Simulation summary

orthorhombic GaAl2P2As in Imm2, #44 by DD-RSH-CAM → calculated minimum vertical band gap 2.456 eV